Calculated properties

As on N's site next to B on Ga's site in wurtzite GaN (P63mc) (charge +1, spin 1/2, about Cs symmetry, nucleus: Ga with 3 N at 1.92 to 1.93 Å and 1 As at 2.31 Å, 2.31 Å from the atom with the most spin, mean of 2 alike) was studied in HSE06 hybrid DFT (remark: the isotropic part lacks core polarization), where its isotropic hyperfine parameter a(⁶⁹Ga) equals -34.8 MHz and its axial hyperfine coupling constant b of ⁶⁹Ga (with A∥ = a + 2b) equals 4.71 MHz.

The W<sub>i</sub> defect in GaAs (gallium arsenide) (charge +2, spin 1, about C3v symmetry, nucleus: Ga with 4 As at 2.44 to 2.48 Å, 4.72 Å from the atom with the most spin, mean of 6 alike) was studied in PBEsol on HSE06 geometries (remark: the isotropic part lacks core polarization), where its isotropic hyperfine parameter a(⁶⁹Ga) equals 10.6 MHz and its axial hyperfine coupling constant b of ⁶⁹Ga (with A∥ = a + 2b) equals 0.82 MHz.

The Ga<sub>P</sub> defect in GaP (gallium phosphide) (charge -1, spin 1/2, about Cs symmetry, nucleus: Ga with 4 Ga at 2.35 to 2.52 Å, part of the defect and with the most spin) was studied in HSE06 hybrid DFT (remark: the isotropic part lacks core polarization), where its isotropic hyperfine parameter a(⁶⁹Ga) equals -65.9 MHz and its axial hyperfine coupling constant b of ⁶⁹Ga (with A∥ = a + 2b) equals 86.0 MHz.

Within DD-PBE0 on HSE06 geometries, a nearest-neighbor In<sub>Ga</sub>–Ca<sub>Ga</sub> pair in monoclinic gallium oxide (charge +1, spin 1, on the Ga site with 6 O at a mean 2.00 Å and the Ga site with 6 O at a mean 2.00 Å, about C1 symmetry, nucleus: Ga with 6 O at 1.92 to 2.08 Å, 2.08 Å from the atom with the most spin) (remark: the isotropic part lacks core polarization) is found to have an isotropic hyperfine parameter a(⁶⁹Ga) of -20.1 MHz and an axial hyperfine coupling constant b of ⁶⁹Ga (with A∥ = a + 2b) of -0.25 MHz.

A nearest-neighbor Ga<sub>Ti</sub>–Ga<sub>Ti</sub> pair in rutile titanium dioxide (charge -1, spin 1/2, about C2 symmetry, nucleus: Ga with 6 O at 1.93 to 2.04 Å, part of the defect, 2.04 Å from the atom with the most spin, mean of 2 alike) was studied in PBEsol on HSE06 geometries (remark: this charge is never the stable one; the isotropic part lacks core polarization), where its isotropic hyperfine parameter a(⁶⁹Ga) equals -55.9 MHz and its axial hyperfine coupling constant b of ⁶⁹Ga (with A∥ = a + 2b) equals -0.52 MHz.

A nearest-neighbor Ti<sub>Al</sub>–Ga<sub>Al</sub> pair in AlN (aluminum nitride) (charge 0, spin 1/2, about C1 symmetry, nucleus: Ga with 4 N at 1.93 to 1.96 Å, part of the defect, 3.19 Å from the atom with the most spin) was studied in PBEsol on HSE06 geometries (remark: the isotropic part lacks core polarization), where its isotropic hyperfine parameter a(⁶⁹Ga) equals 94.5 MHz and its axial hyperfine coupling constant b of ⁶⁹Ga (with A∥ = a + 2b) equals 3.98 MHz.